Task: estimate the rev-vdW-DF2//r²SCAN+rVV10 result for the etch step (*O)3SiBr + HF(g) + H2O(g) → (*O)3SiF + HBr(g) + H2O(g) (HF replacing Br, with H2O as the proton's relay) on α-cristobalite SiO2(101) with 4.9 single silanols per nm² (1.63 nm² cell) (remark: not checked against measurements).
Answer: co-adsorption energy of the two reactant molecules (negative if bound) -1.31 eV, energy of the separated products relative to the separated reactants -0.51 eV, energy of the adsorbed products relative to the separated reactants -1.33 eV and energy required to desorb both gaseous products 0.83 eV

Task: estimate the RPBE//r²SCAN+rVV10 result for the etch step (*N)3Si(NH2) + HF(g) + H2O(g) → (*N)2SiF(NH2) + *NH + H2O(g) (HF breaking the Si-N back bond, with H2O as the proton's relay) on a-Si3N4 with 4.3 NH2/nm² and 4.3 NH/nm² (scission of the 1.79 Å bond at the Si with starting Si-N bonds of 1.73, 1.73, 1.79 and 1.79 Å, in-plane cell area 1.16 nm²) (remark: not checked against measurements; one patch of a glass that a learned potential made; one site of one small amorphous model; the surface is metastable, as it has a lower form).
Answer: co-adsorption energy of the two reactant molecules (negative if bound) -1.02 eV and reaction energy E_rxn (separated reactants to separated products, best of the sites sampled) -1.66 eV

Task: estimate the RPBE//r²SCAN+rVV10 result for the etch step (*Ge)2(*SiH)SiF + HF(g) + H2O(g) → (*Ge)(*SiH)SiF2 + *GeH + H2O(g) (HF breaking the Si-Ge back bond, with H2O as the proton's relay; Ge in place of two of the site's Si neighbours) on Si(100)-(2×1), with one H on each dimer atom (1.18 nm² cell) (remark: not checked against measurements).
Answer: co-adsorption energy of both molecules before reaction (negative if bound) -0.04 eV, net reaction energy including product desorption, relative to the separated reactants -0.24 eV, reaction energy before product desorption, relative to the separated reactants -0.14 eV and E_des of the gaseous product -0.10 eV

Task: estimate the rev-vdW-DF2//r²SCAN+rVV10 result for the etch step *Al + *OH + HCl(g) + H2O(g) → *Al-Cl + H2O(g) + H2O(g) (HCl turning OH into H2O, with H2O as the proton's relay) on amorphous Al2O3 with 7.2 OH per nm² (1.11 nm² cell) (remark: not checked against measurements; one patch of a glass that a learned potential made; the surface is metastable, as it has a lower form).
Answer: co-adsorption energy of both molecules before reaction (negative if bound) -1.39 eV

Q: What does rev-vdW-DF2//r²SCAN+rVV10 give for the etch step (*Si)2(*SiH)GeF + HF(g) + H2O(g) → (*Si)(*SiH)GeF2 + *SiH + H2O(g) (HF breaking the Ge-Si back bond, with H2O as the proton's relay) on Si0.5Ge0.5(100)-(2×1) with its dimer atoms each bearing one H (initial first coordination shell of one Ge: F at 1.76 Å and Si at 2.40, 2.41, 2.45 Å, in-plane cell area 1.22 nm²) (remark: not checked against measurements; one random arrangement of the alloy)?
A: The co-adsorption energy of both molecules before reaction (negative if bound) is -0.96 eV.

Task: estimate the RPBE//r²SCAN+rVV10 result for the etch step (*Ge)(*GeH)2GeF + HF(g) + HF(g) → (*Ge)(*GeH)GeF2 + *GeH2 + HF(g) (HF breaking the Ge-Ge chain bond, with a second HF as the proton's relay) on slab of Ge(110) whose top-layer atoms are each capped with one H (lateral cell size: 1.36 nm²) (remark: not checked against measurements).
Answer: co-adsorption energy of the two reactant molecules (negative if bound) -0.45 eV, energy of the separated products relative to the separated reactants 1.03 eV, energy of the adsorbed products relative to the separated reactants 0.83 eV and desorption energy of the gas-phase product 0.20 eV

Q: What does rev-vdW-DF2//r²SCAN+rVV10 give for the etch step *Hf + *OH + HCl(g) + H2O(g) → *Hf-Cl + H2O(g) + H2O(g) (HCl turning OH into H2O, with H2O as the proton's relay) on amorphous HfO2 surface with 6.7 OH nm⁻² (in-plane supercell area: 1.19 nm2) (remark: not checked against measurements; one patch of a glass that a learned potential made)?
A: The co-adsorption energy of both molecules before reaction (negative if bound) is -1.08 eV, the net reaction energy including product desorption, relative to the separated reactants is -0.51 eV, the reaction energy ΔE = E(separated products) − E(separated reactants), best site found is -0.64 eV, the reaction energy before product desorption, relative to the separated reactants is -1.63 eV and the E_des of both gaseous products is 1.12 eV.

Q: What does r²SCAN+rVV10 give for the etch step *ZrF4 + *O + HF(g) + HF(g) → *ZrF4-F + *O-H + HF(g) (HF splitting its H-F bond over ZrF4 and O, with a second HF as the proton's relay) on fluorinated monoclinic ZrO2(-111), with 18.0 F per nm² (at a site with one Zr that starts bonded to O at 1.97, O at 1.99, O at 2.24, F at 2.02, F at 2.07, F at 2.16 and F at 2.36 Å, 1.33 nm² cell) (remark: not checked against measurements; the surface is metastable, as it has a lower form)?
A: The co-adsorption energy of the two reactant molecules (negative if bound) is -1.34 eV, the energy of the separated products relative to the separated reactants is 0.36 eV, the energy of the adsorbed products relative to the separated reactants is -0.20 eV and the desorption energy of the gas-phase product is 0.56 eV.

Q: What does RPBE//r²SCAN+rVV10 give for the etch step *Al + *OH + HF(g) + HF(g) → *Al-F + HF(g) + H2O(g) (HF turning OH into H2O, with a second HF as the proton's relay) on AlN(0001) with 3 OH + 1 H2O per four top-layer Al atoms, one on each (lateral cell size: 1.00 nm²) (remark: not checked against measurements; other bonds change too; the polar slab has an unscreened field; the surface is metastable, as it has a lower form)?
A: The co-adsorption energy of the two reactant molecules (negative if bound) is -0.84 eV, the energy of the separated products relative to the separated reactants is -0.53 eV, the energy of the adsorbed products relative to the separated reactants is -0.49 eV and the energy required to desorb both gaseous products is -0.04 eV.

Task: estimate the ωB97M-V//r²SCAN+rVV10 result for the etch step *Ga + *AsH + HF(g) + HF(g) → *Ga-F + *AsH-H + HF(g) (HF splitting its H-F bond over Ga and AsH, with a second HF as the proton's relay) on GaAs(110), with one OH on each top Ga and one H on each top As (in-plane supercell area: 1.35 nm2) (remark: not checked against measurements; the surface is metastable, as it has a lower form).
Answer: co-adsorption energy of both molecules before reaction (negative if bound) -1.66 eV, net reaction energy including product desorption, relative to the separated reactants 0.89 eV and reaction energy before product desorption, relative to the separated reactants 0.42 eV